formula; functional; remark; ion-clamped dielectric constant; total static dielectric constant
non-crystalline Zn-In-O (cation ratio Zn:In = 59:41); r2SCAN+rVV10; a learned potential made the glass; 4.49; 14.4
amorphous Al43B31Si18Ba8 oxynitride with 34% N; r2SCAN+rVV10; a learned potential made the glass; 3.07; 8.40
non-crystalline Sb–Se (44 at.% Sb and 56 at.% Se); r2SCAN+rVV10; a learned potential made the glass; 11.6; 29.6
non-crystalline In–Si–Se (19 at.% In, 17 at.% Si and 64 at.% Se); r2SCAN+rVV10; a learned potential made the glass; 5.82; 10.8
non-crystalline titanium niobium oxide (Nb/(Ti+Nb) = 0.28); r2SCAN+rVV10; a learned potential made the glass; 5.31; 28.0
non-crystalline silicon lanthanum aluminum oxide (La/(Si+La+Al) = 0.36, Al/(Si+La+Al) = 0.08); r2SCAN+rVV10; a learned potential made the glass; 3.01; 11.9
non-crystalline Ge–Sb–Te–Se (14 at.% Ge, 20 at.% Sb, 16 at.% Te and 50 at.% Se); r2SCAN+rVV10; a learned potential made the glass; 9.54; 18.6
non-crystalline Si0.639N0.361:H (17 at.% H, density 2.178 g/cm³); r2SCAN+rVV10; a learned potential made the glass; 6.49; 9.06
non-crystalline Sb–P–Se (40 at.% Sb, 9 at.% P and 51 at.% Se); r2SCAN+rVV10; a learned potential made the glass; 12.1; 31.8
non-crystalline hafnium scandium tantalum oxide (Sc/(Hf+Sc+Ta) = 0.14, Ta/(Hf+Sc+Ta) = 0.1); r2SCAN+rVV10; a learned potential made the glass; 4.42; 20.8
non-crystalline magnesium aluminum silicon oxide (Al/(Mg+Al+Si) = 0.35, Si/(Mg+Al+Si) = 0.26); r2SCAN+rVV10; a learned potential made the glass; 2.66; 7.65
non-crystalline zirconium yttrium oxide (Y/(Zr+Y) = 0.13); r2SCAN+rVV10; a learned potential made the glass; 4.73; 24.1
non-crystalline germanium tantalum oxide (Ta/(Ge+Ta) = 0.45); r2SCAN+rVV10; a learned potential made the glass; 3.56; 11.7
non-crystalline zinc silicon tungsten oxide (Si/(Zn+Si+W) = 0.3, W/(Zn+Si+W) = 0.2); r2SCAN+rVV10; a learned potential made the glass; 3.11; 9.03
non-crystalline silicon yttrium aluminum oxide (Y/(Si+Y+Al) = 0.18, Al/(Si+Y+Al) = 0.1); r2SCAN+rVV10; a learned potential made the glass; 2.51; 6.19
non-crystalline Si0.461B0.258C0.281:H (11 at.% H, density 2.275 g/cm³); r2SCAN+rVV10; a learned potential made the glass; 12.6; 16.9
non-crystalline calcium aluminum silicon oxide (Al/(Ca+Al+Si) = 0.33, Si/(Ca+Al+Si) = 0.27); r2SCAN+rVV10; a learned potential made the glass; 2.74; 9.21
non-crystalline Sn-Zn-In-O (cation ratio Sn:Zn:In = 40:36:24); r2SCAN+rVV10; a learned potential made the glass; 4.38; 15.1
non-crystalline SiAlON (33 at.% Si, 2.1 at.% Al, 56.5 at.% O and 8.4 at.% N); r2SCAN+rVV10; a learned potential made the glass; 2.42; 4.61
non-crystalline zirconium tantalum niobium oxide (Ta/(Zr+Ta+Nb) = 0.33, Nb/(Zr+Ta+Nb) = 0.06); r2SCAN+rVV10; a learned potential made the glass; 4.57; 22.5
non-crystalline gallium tin zinc oxide (Sn/(Ga+Sn+Zn) = 0.39, Zn/(Ga+Sn+Zn) = 0.22); r2SCAN+rVV10; a learned potential made the glass; 4.04; 14.0
amorphous Hf68Nb17Si15 oxide; r2SCAN+rVV10; a learned potential made the glass; 4.11; 17.2
non-crystalline aluminum silicon oxide (Si/(Al+Si) = 0.23); r2SCAN+rVV10; a learned potential made the glass; 2.67; 7.80
non-crystalline Hf-Ge-O (cation ratio Hf:Ge = 95:5); r2SCAN+rVV10; a learned potential made the glass; 4.34; 20.2